Calculated properties

Formula & Symmetry & System & Method & Remark & Result \\
\hline
Sr6As2PAt3 & C2/m & - & PBEsol & - & volume 35.5 Å³/atom \\
RuIr3Co & - & (001) film, about 10 Å thick (on the ordered crystal's own axes), with Rh for the outermost Ir & PBEsol+DMFT & - & calculated band gap 0.00 eV \\
ordered CaPdAs0.5P0.5 & Cm & - & PBEsol & - & volume 20.1 Å³/atom \\
Ag2HgSiOTe2Se & Cm & - & r2SCAN & - & volume 27.0 Å³/atom \\
CaYNi2As2 & P-3m1 & - & r2SCAN & - & density of states within about 0.4 eV of the Fermi level 0.486 states/eV per atom \\
CrCoPt2 & P4/mmm & - & HISS & - & magnetic moment 1.57 μB/atom \\
B2 CoGa & Pm-3m & Re substituting for Co, 1 in 16 & optPBE-vdW & doubtful: it includes the strain energy of another functional's geometry & substitution energy 1.21 eV \\
Np2Rh2In & P4/mbm & - & LDA & doubtful: it includes the strain energy of another functional's geometry & formation energy -0.01 eV/atom \\
HfPd5Al & P4/mmm & neutral antisite Hf on the Al sublattice (Hf_Al), 56-atom cell, from the pure elements & PBEsol & - & formation energy 1.42 eV \\
β-calcium nitride & - & (10-10) facet, 3.5 Å film & r2SCAN & - & ionization potential 2.22 eV \\
CaYTeSe & R3m & - & WC & - & density of states within about 0.2 eV of the Fermi level 0.415 states/eV per atom; mean Fermi velocity 5.484 10⁵ m/s \\
ScCoPdAl & F-43m & - & PBEsol & - & volume 14.3 Å³/atom \\
IrRh4 & - & (110) film, about 8 Å thick ({210} on the underlying cubic axes) & PBEsol+SOC & - & work function 4.71 eV \\
Mg14GaSn & P-6m2 & neutral Mg vacancy (V_Mg) (next to 12 Mg), 32-atom cell, from the pure elements & LDA & doubtful: it includes the strain energy of another functional's geometry & formation energy 1.05 eV \\
D022 TaPd3 & - & Y substituting for Pd (Y_Pd) (site 2 of 2), 1 in 27 & PET-OMat-S (machine-learned potential) & - & substitution energy 1.46 eV \\
MoPt2Cu & P4/mmm & Re substituting for Mo (Re_Mo), 1 in 8 & r2SCAN+SOC & - & density of states within about 0.4 eV of the Fermi level 0.537 states/eV per atom \\
Lu2GeSiO7 & Cm & Ga substituting for Si, 1 in 4 & MN15 & doubtful & calculated widest gap near the Fermi level 4.319 eV \\
TiSn3S8 & P3m1 & P substituting for S (P_S) (site 6 of 8), 1 in 24 & HSE06+D3(BJ) & - & calculated gap between filled and empty levels 0.000 eV \\
Zr2TiSi2 & P4/mbm & - & PBEsol & - & lowest optical phonon at the zone centre (negative if imaginary) 126.5 cm⁻¹ \\
TiSi2 (titanium disilicide) & P3212 & Ga substituting for Ti (Ga_Ti), 1 in 9 & r2SCAN+SOC & doubtful: it includes the strain energy of another functional's geometry & substitution energy 3.61 eV \\
Bi3SbS3Te3 & Cm & neutral S vacancy (V_S) (next to 3 Sb), 30-atom cell, from the pure elements & HSE06+D3(BJ) & doubtful: it includes the strain energy of another functional's geometry & formation energy 1.58 eV \\
MnPd5As & P4/mmm & Pb substituting for As, 1 in 4 & r2SCAN & - & density of states within about 0.4 eV of the Fermi level 0.353 states/eV per atom; spin polarisation near the Fermi level 17.14 %; net spin moment of the cell 18.15 μB; largest spin moment on one atom 4.327 μB \\
Ta5Au & Cmmm & - & MS-B86bl & - & density of states within about 0.2 eV of the Fermi level 0.911 states/eV per atom \\
LiMgInO3 & Imm2 & (010) facet, 8.6 Å film & HSE06 & - & mean distance to the nearest neighbour 2.111 Å; distance between the film's outermost nuclei 6.638 Å; shortest distance between two atoms 2.056 Å \\
KHS & Pmc21 & - & evGW0@r2SCAN & - & onset of strong absorption (10 per μm) 7.127 eV; reflectance at 589 nm 3.867 %; refractive index at 589 nm 1.490; extinction coefficient at 589 nm 0.000; refractive index at 193 nm 1.766; extinction coefficient at 193 nm 0.110 \\
ordered W0.75Mo0.25Si2 & P4/mmm & Ti substituting for Mo (Ti_Mo), 1 in 4 & r2SCAN & - & lattice constant a 3.207 Å; lattice constant c 15.66 Å; mean distance from the doped site to its 10 nearest neighbours 2.605 Å; change in volume per atom 0.150 % \\
CaRu2S4O2 & C2 & - & PBEsol & - & calculated band gap 0.00 eV \\
ilmenite CdSnO3 & R-3 & neutral Cd vacancy, 40-atom cell, from the pure elements & r2SCAN+D3(BJ) & - & formation energy 6.73 eV \\
RuPd5Pt3 & Imm2 & - & PET-OMat-S (machine-learned potential) & - & shear modulus (Hill average) 61.45 GPa; Young's modulus (Hill average) 166.6 GPa; highest zone-centre vibration of the computed cell 194.7 cm⁻¹; energy of mixing from RuPt8 and RuPd8 in the I4/mmm structure -20.70 meV/atom; Poisson's ratio (Hill average) 0.356; longitudinal speed of sound in a polycrystal 4.306 km/s \\
YRu4P2 & P42/mnm & (001) facet, 3.7 Å film & HSE12s & - & work function 4.33 eV \\
Hf2MoRu & P4/mmm & (110) facet, 11.4 Å film & LDA & - & density of states within about 0.2 eV of the Fermi level 1.136 states/eV per atom \\
Sn3Sb2As & I4/mmm & neutral Sb vacancy (V_Sb), 30-atom cell, from the pure elements & LDA & doubtful: it includes the strain energy of another functional's geometry & formation energy 1.07 eV \\